First-principles data

Task: estimate the HSE06 result for a pair made of a F atom occupying an O lattice site and a Zr atom occupying a Hf lattice site in baddeleyite-type HfO₂ (charge 0, spin 1/2, on the O site with 3 Hf at a mean 2.08 Å, about C1 symmetry, nucleus: Zr with 6 O at 2.13 to 2.27 Å and 1 F at 2.22 Å, part of the defect and with the most spin) (remark: hardly checked against measurements for such a metal; the orbital term is left out, and may be large; the isotropic part lacks core polarization).
Answer: axial hyperfine parameter b of ⁹¹Zr (defined by A∥ = a + 2b) -17.0 MHz